Simulation summary

Within PBE+D3(BJ), a nanosheet of monoclinic Sn2S3Se in Cm (1 layer) (remark: doubtful) is found to have an ionization potential of 6.23 eV.

Within DFT (PBE), rhombohedral Nb3Ta3CP5 in R32 is found to have a density of states within about 0.4 eV of the Fermi level of 0.517 states/eV per atom.